First-principles data

With SevenNet-0 (machine-learned potential), we obtain for PdAuAgIn (I4̄m2) a heat of formation of -0.28 eV atom⁻¹.